Calculated properties

Q: What does DFT-r2SCAN give for Hf12MgLi3N16 in Amm2?
A: The variation of reflectance R with polarisation at 633 nm is 8 points, the ⟨ε_2^inter⟩ (λ = 800–2500 nm) is 9.2, the average C_abs/V of a small sphere in water (λ = 700–1350 nm) is 13.2 μm² per μm³ and the average C_abs/V of a small sphere in water (λ = 400–700 nm) is 26.0 μm² per μm³.

Task: estimate the DFT-r2SCAN result for Y5SrP2S4 in P63/mmc.
Answer: variation of reflectance R with polarisation at 633 nm 19 points, ⟨ε_2^inter⟩ (λ = 800–2500 nm) 14.5, average C_abs/V of a small sphere in water (λ = 700–1350 nm) 35.0 μm² per μm³ and average C_abs/V of a small sphere in water (λ = 400–700 nm) 10.2 μm² per μm³

Q: What does DFT-r2SCAN give for half-Heusler SnAuMg?
A: The variation of reflectance R with polarisation at 633 nm is 0 points and the color coordinate difference a* − b* is 53.

Task: estimate the DFT-r2SCAN result for TaHgS2 in P63/mmc (wavelength: 633, thickness: 10).
Answer: variation of reflectance R with polarisation at 633 nm 24 points

Task: estimate the DFT-r2SCAN result for Sn2SbO6 in P42/mnm.
Answer: variation of reflectance R with polarisation at 633 nm 9 points, ⟨ε_2^inter⟩ (λ = 800–2500 nm) 1.5, average C_abs/V of a small sphere in water (λ = 700–1350 nm) 17.6 μm² per μm³ and average C_abs/V of a small sphere in water (λ = 400–700 nm) 10.7 μm² per μm³

Q: What does DFT-r2SCAN give for Zr2MgS4 in Fd-3m?
A: The variation of reflectance R with polarisation at 633 nm is 0 points, the ⟨ε_2^inter⟩ (λ = 800–2500 nm) is 6.1, the average C_abs/V of a small sphere in water (λ = 700–1350 nm) is 28.2 μm² per μm³ and the average C_abs/V of a small sphere in water (λ = 400–700 nm) is 3.3 μm² per μm³.

Q: What does r2SCAN+rVV10 give for ZrScN2 in R-3m?
A: The variation of reflectance R with polarisation at 633 nm is 13 points.

Task: estimate the r2SCAN+rVV10 result for AgPdCaLiSb2 in R3m.
Answer: variation of reflectance R with polarisation at 633 nm 19 points and color coordinate difference a* − b* 60

Q: What does DFT-r2SCAN give for Cu2Nd14P6S7 in P63/mmc?
A: The variation of reflectance R with polarisation at 633 nm is 1 points, the ⟨ε_2^inter⟩ (λ = 800–2500 nm) is 10.3, the average C_abs/V of a small sphere in water (λ = 700–1350 nm) is 26.3 μm² per μm³ and the average C_abs/V of a small sphere in water (λ = 400–700 nm) is 12.6 μm² per μm³.

Task: estimate the DFT-r2SCAN result for BaSF in P4/nmm.
Answer: variation of reflectance R with polarisation at 633 nm 83 points, ⟨ε_2^inter⟩ (λ = 800–2500 nm) 0.0, average C_abs/V of a small sphere in water (λ = 700–1350 nm) 1.8 μm² per μm³ and average C_abs/V of a small sphere in water (λ = 400–700 nm) 58.5 μm² per μm³

Task: estimate the DFT-r2SCAN result for Ba2C3 in I-43d.
Answer: variation of reflectance R with polarisation at 633 nm 0 points

Q: What does r2SCAN+rVV10 give for MgSr3O in Pm-3m?
A: The variation of reflectance R with polarisation at 633 nm is 0 points, the ⟨ε_2^inter⟩ (λ = 800–2500 nm) is 12.4, the average C_abs/V of a small sphere in water (λ = 700–1350 nm) is 16.2 μm² per μm³ and the average C_abs/V of a small sphere in water (λ = 400–700 nm) is 29.6 μm² per μm³.

Task: estimate the DFT-r2SCAN result for Zn3Cu2Li19Si8 in P-4.
Answer: variation of reflectance R with polarisation at 633 nm 1 points, ⟨ε_2^inter⟩ (λ = 800–2500 nm) 9.6, average C_abs/V of a small sphere in water (λ = 700–1350 nm) 24.6 μm² per μm³ and average C_abs/V of a small sphere in water (λ = 400–700 nm) 6.7 μm² per μm³

Q: What does DFT-r2SCAN give for LaSrC4 in I41/amd?
A: The variation of reflectance R with polarisation at 633 nm is 62 points, the ⟨ε_2^inter⟩ (λ = 800–2500 nm) is 11.6, the average C_abs/V of a small sphere in water (λ = 700–1350 nm) is 35.1 μm² per μm³ and the average C_abs/V of a small sphere in water (λ = 400–700 nm) is 15.8 μm² per μm³.

Task: estimate the r2SCAN+rVV10 result for Sn2S3 in R-3m.
Answer: variation of reflectance R with polarisation at 633 nm 18 points, ⟨ε_2^inter⟩ (λ = 800–2500 nm) 14.9, average C_abs/V of a small sphere in water (λ = 700–1350 nm) 12.9 μm² per μm³ and average C_abs/V of a small sphere in water (λ = 400–700 nm) 6.4 μm² per μm³

Task: estimate the DFT-r2SCAN result for Nb3TiO8 in P-4m2.
Answer: variation of reflectance R with polarisation at 633 nm 49 points, ⟨ε_2^inter⟩ (λ = 800–2500 nm) 10.8, average C_abs/V of a small sphere in water (λ = 700–1350 nm) 19.9 μm² per μm³ and average C_abs/V of a small sphere in water (λ = 400–700 nm) 12.5 μm² per μm³

Q: What does DFT-r2SCAN give for GaZnLi2 in P-43m?
A: The variation of reflectance R with polarisation at 633 nm is 0 points.

Q: What does DFT-r2SCAN give for Cu2Ba3Li2KPo2Te6 in Cmm2 (wavelength: 633, thickness: 10)?
A: The variation of reflectance R with polarisation at 633 nm is 11 points and the color coordinate difference a* − b* is 27.

Task: estimate the DFT-r2SCAN result for La4Nb4W5O27 in P-3c1 (wavelength: 633, thickness: 10).
Answer: variation of reflectance R with polarisation at 633 nm 4 points, average C_abs/V of a small sphere in water (λ = 400–700 nm) 19.4 μm² per μm³, average C_abs/V of a small sphere in water (λ = 700–1350 nm) 37.3 μm² per μm³ and ⟨ε_2^inter⟩ (λ = 800–2500 nm) 4.4

Task: estimate the DFT-r2SCAN result for Mo2C8O2NCl4 in Cmmm.
Answer: variation of reflectance R with polarisation at 633 nm 75 points

Task: estimate the r2SCAN+rVV10 result for SnIn3O6 in Ia-3.
Answer: variation of reflectance R with polarisation at 633 nm 0 points, ⟨ε_2^inter⟩ (λ = 800–2500 nm) 1.7, average C_abs/V of a small sphere in water (λ = 700–1350 nm) 40.6 μm² per μm³ and average C_abs/V of a small sphere in water (λ = 400–700 nm) 2.8 μm² per μm³

Q: What does DFT-r2SCAN give for PdCa2Na7 in P4/nmm?
A: The variation of reflectance R with polarisation at 633 nm is 3 points, the ⟨ε_2^inter⟩ (λ = 800–2500 nm) is 10.0, the average C_abs/V of a small sphere in water (λ = 700–1350 nm) is 2.0 μm² per μm³ and the average C_abs/V of a small sphere in water (λ = 400–700 nm) is 118.6 μm² per μm³.

Q: What does DFT-r2SCAN give for LuNi2O4 in Fd-3m?
A: The variation of reflectance R with polarisation at 633 nm is 0 points, the ⟨ε_2^inter⟩ (λ = 800–2500 nm) is 3.1, the average C_abs/V of a small sphere in water (λ = 700–1350 nm) is 11.4 μm² per μm³ and the average C_abs/V of a small sphere in water (λ = 400–700 nm) is 8.7 μm² per μm³.

Task: estimate the r2SCAN+rVV10 result for MnLaTe4 in P4/nmm.
Answer: variation of reflectance R with polarisation at 633 nm 21 points

Q: What does DFT-r2SCAN give for Nb14HfO33 in P-4m2?
A: The variation of reflectance R with polarisation at 633 nm is 15 points, the ⟨ε_2^inter⟩ (λ = 800–2500 nm) is 2.3, the average C_abs/V of a small sphere in water (λ = 700–1350 nm) is 26.6 μm² per μm³ and the average C_abs/V of a small sphere in water (λ = 400–700 nm) is 5.0 μm² per μm³.

Task: estimate the DFT-PBEsol result for MgTi3N4 in Pm-3m (wavelength: 633, thickness: 10).
Answer: variation of reflectance R with polarisation at 633 nm 0 points, average C_abs/V of a small sphere in water (λ = 400–700 nm) 11.6 μm² per μm³, average C_abs/V of a small sphere in water (λ = 700–1350 nm) 19.1 μm² per μm³ and ⟨ε_2^inter⟩ (λ = 800–2500 nm) 4.5

Q: What does DFT-r2SCAN give for WInN2 in P-6m2?
A: The variation of reflectance R with polarisation at 633 nm is 33 points.

Task: estimate the DFT-r2SCAN result for Sn2Cu2Li3Na in R3m.
Answer: variation of reflectance R with polarisation at 633 nm 3 points and color coordinate difference a* − b* 76

Task: estimate the DFT-r2SCAN result for ScNb3O8 in P-4m2.
Answer: variation of reflectance R with polarisation at 633 nm 27 points, ⟨ε_2^inter⟩ (λ = 800–2500 nm) 3.1, average C_abs/V of a small sphere in water (λ = 700–1350 nm) 28.5 μm² per μm³ and average C_abs/V of a small sphere in water (λ = 400–700 nm) 8.7 μm² per μm³

Task: estimate the DFT-r2SCAN result for AgCl2 in I41/amd.
Answer: variation of reflectance R with polarisation at 633 nm 15 points

Task: estimate the DFT-r2SCAN result for Bi2Li4O in I4/mmm.
Answer: variation of reflectance R with polarisation at 633 nm 64 points

Q: What does DFT-r2SCAN give for SnKS2 in P63/mmc (wavelength: 633, thickness: 10)?
A: The variation of reflectance R with polarisation at 633 nm is 5 points.